Calculations on Sn$_3$Cu$_4$Sb in P6$_3$/mmc, No. 194 with r²SCAN+rVV10 (remark: with most of the surface rearranged) yield an elongation of the equilibrium shape of 1.14, a flatness of the equilibrium shape of 1, a share of the equilibrium shape on its main form of face of 56 %, a mean surface energy of the equilibrium shape of 0.97 J/m², a formation energy of a 5 nm particle of 0.139 eV per atom and a sphericity of the equilibrium shape of 0.96.

Calculations on Hf$_6$Sc$_9$KCs$_2$N$_{18}$ in P$\bar{3}$1m, No. 162 with DFT-r2SCAN yield a volume of 13.1 Å³ per atom.

Calculations on Pt$_2$CoB$_2$ in R$\bar{3}$m, No. 166 with DFT-r2SCAN yield a largest atomic moment of 1.19 μB, a magnetisation of 0.00 T, a size of the spin polarisation at Fermi level of 0.00 % and a lead of parallel spins over the best other order of -21 meV per magnetic atom.

With DFT-r2SCAN, we obtain for the (310) face of Al$_{12}$In$_4$Mg$_{13}$ in I$\bar{4}$3m, No. 217 a work function of 3.89 eV.

With DFT-r2SCAN, we obtain for a neutral O vacancy in Ag5Ga6O12 in P-3m1 a change of the net moment by a vacancy of 0.00 μB.

With r²SCAN+rVV10, we obtain for Sc$_6$Ge$_7$Br$_{14}$Cl$_{18}$ in P1, No. 1 a density of 3.22 g/cm³, an energy above competing phases of 17 meV/atom and a cohesive energy of 3.76 eV/atom.

Calculations on Hg$_3$MgTe$_4$ in I$\bar{4}$2m, No. 121 with r²SCAN+rVV10 yield a bulk modulus of 42 GPa.

Calculations on CdCu$_2$GeSeS$_3$ in Cm, No. 8 with DFT-HSE06 yield an energy of formation of -0.52 eV per atom.

Calculations on TaWSi in P-62m with DFT-r2SCAN yield an energy of formation of -0.45 eV per atom.

With DFT-HSE06, we obtain for AlGeSe in R$\bar{3}$m, No. 166 a calculated least direct gap of 1.43 eV.

With DFT-r2SCAN, we obtain for Al$_5$Mg$_3$BiLa$_{12}$Se$_{27}$ in P1, No. 1 an energy of formation of -1.87 eV per atom.

Calculations on Fe$_4$Sb$_2$O$_9$ in Pbam, No. 55 with r²SCANh yield a calculated band gap of 2.88 eV.

Calculations on RhRu$_7$Ge$_{12}$ in P$\bar{4}$, No. 81 with DFT-r2SCAN yield a volume of 15.3 Å³ per atom.

Calculations on Ca2GaNbO6 in P21/c with DFT-r2SCAN yield an energy of formation of -2.97 eV per atom.

With DFT-r2SCAN, we obtain for the (111) face of Al$_2$Os$_2$Fe$_2$WTi in I$\bar{4}$2d, No. 122 (spin polarization neglected) a surface energy of 3.45 J/m².

With DFT-r2SCAN, we obtain for the (21$\bar{3}$0) face of Mg$_3$BN$_3$ (magnesium boron nitride) in P6$_3$/mmc, No. 194 a surface energy of 1.23 J/m².

Calculations on K17Mg9CdOF35 in I4mm with r²SCAN+rVV10 yield a net moment of 0.00 μB per atom.

Calculations on Mo$_2$Tl$_3$CsO$_8$ in P$\bar{3}$m1, No. 164 with r²SCAN+rVV10 yield a density-of-states mass of the electrons of 3.31 mₑ, a density-of-states mass of the holes of 5.47 mₑ, an electrons' least distance to the next band, among the states near their edge of 0.10 eV, an electron mass in the lightest direction of 1.01 mₑ, an electron mass in the heaviest direction of 1.20 mₑ and a distance from the electrons' edge to the other spin's of 0.00 eV.

Calculations on InAgGeS4 in Pna2_1 with DFT-r2SCAN yield an energy of formation of -0.49 eV per atom.

Calculations on Li4Sr2YAlSiN6 in Cm with DFT-r2SCAN yield an electronic permittivity by r2SCAN of 5.14.

With DFT-r2SCAN, we obtain for HgCaRb$_2$F$_6$ in P2$_1$/m, No. 11 a bulk modulus of 54 GPa.

With DFT-r2SCAN, we obtain for AlBaSi in P6$_3$/mmc, No. 194 a density of 3.83 g/cm³, an energy above competing phases of -35 meV/atom, a cohesive energy of 3.91 eV/atom and a states at Fermi level of 0.45 per eV per atom.

With r²SCAN+rVV10, without spin-orbit coupling, at 300 K, we obtain for Zn2Be8Se7S3 in P1 a density-of-states mass of the electrons of 0.42 mₑ and a density-of-states mass of the holes of 1.15 mₑ.

As measured, Al2Te3 (disordered-vacancy wurtzite type, P63mc) has a density of 4.54 g/cm³. Calculations on Al2Te3 in P21/c with r²SCAN+D4 yield a density of 4.30 g/cm³ and an energy above competing phases of -21 meV/atom.

Calculations on Zr$_5$Te$_6$ in P6$_3$/mmc, No. 194 (scheme: MBD-FI, parts: layers) with HSE06 without dispersion (on r²SCAN+rVV10's structures) yield an exfoliation energy in HSE06 without a dispersion term of 5.6 meV/Å².

With DFT-r2SCAN, we obtain for a neutral vacant oxygen site in Ta$_2$TeO$_8$ in P2$_1$/c, No. 14 (O-rich) a defect formation energy of 2.52 eV.

Experimentally, KNbO3 (orthorhombic, Amm2) has a bulk modulus of 143 GPa (300 K, isothermal, Murnaghan fit up to 12 GPa, X-ray diffraction under pressure). Calculations on rhombohedral perovskite potassium niobate with DFT-r2SCAN yield a bulk modulus of 124 GPa.

Calculations on KLiTa4Te3 in Cmcm with DFT-r2SCAN yield a density of 8.66 g/cm³, an energy above competing phases of 31 meV/atom, a cohesive energy of 5.14 eV/atom and a states at Fermi level of 0.51 per eV per atom.

With DFT-r2SCAN, we obtain for the (100) face of CuPdFe$_2$ in P4mm, No. 99 a work function of 4.20 eV.

Calculations on the (100) face of Pt$_8$Ge in I4/mmm, No. 139 with DFT-r2SCAN yield a surface energy of 1.69 J/m².

With DFT-r2SCAN, we obtain for Tm3Ru2 in I4/mmm (remark: 4f moments left out) a net moment of 0.00 μB per atom.

Calculations on Nb$_6$InBe$_2$O$_{11}$ in P$\bar{3}$m1, No. 164 with DFT-r2SCAN yield an energy of formation of -2.37 eV per atom.